1. VW2O6 [P42/mnm]: r2SCAN G 128 GPa, modulus of elasticity 332 GPa
2. Gd₂Se₅U [Pnma]: r2SCAN (remark: the magnetic order is undecided) net spin moment 0.00 μB/atom
3. Mg$_2$ZnAs$_2$ [Ibca, No. 73]: r2SCAN+rVV10 atomic volume 22.1 Å³/atom
4. (1 1 0) MnCo surface [Pm$\bar{3}$m, No. 221]: the study of adsorption in BEEF-vdW (on RPBE's structures) standard deviation of the oxygen adsorption energy over the BEEF-vdW ensemble 0.22 eV